First-principles data

O vacancy near the monoclinic-HfO2(001)/amorphous-SiO2 interface, 1.5 Å from interface 1 in m-HfO2
functional: HISS
remark: one site in one model; shallow levels aren't counted
stable charge with the Fermi level at the VBM of monoclinic HfO2: 2 e
stable charge with the Fermi level at the CBM of monoclinic HfO2: -1 e